First-principles data

## reaction AgCl(C2H4)(g) → AgCl(g) + C2H4(g)
B2GP-PLYP-D3(BJ)//ωB97X-D3(BJ) results
remark: not checked against measurements
bond dissociation energy at 0 K: 1.20 eV

## gaseous (1,3-cyclohexadiene)(methylcyclopentadienyl)iridium (Ir(MeCp)(chd)), C atom (bonded to 3 H and C), molecule in vacuo
HSE06 ΔSCF on r2SCAN+rVV10 geometries results
remark: its lab check passed, but lacked some of these elements
core-level C 1s binding energy (from the vacuum level, calibrated to one measured line): 290.63 eV
core-level C 1s binding-energy shift (relative to C bonded to 4 H in gaseous CH4): -0.21 eV